Computed values

At the rev-vdW-DF2 level, the reaction Ni(CH2CHCH2)(Cp)* + H* → Ni(Cp)* + CH3CHCH2* on Al-terminated NiAl(100) (remark: this method missed its lab check; no saddle was found on the path) shows an energy barrier of the proposed pathway from the isolated adsorbed reactants of 0.85 eV.
At the optB88-vdW//rev-vdW-DF2 level, the reaction Ti(CH3CH(CH3)O)2* + H* → Ti(CH3CH(CH3)O)* + CH3CH(CH3)OH* on Si/Ti-terminated C54-TiSi2(131) (axes a < b < c) (remark: the same calculation in rev-vdW-DF2 missed its lab check; no saddle was found on the path) shows an energy barrier of the proposed pathway from the isolated adsorbed reactants of 2.20 eV.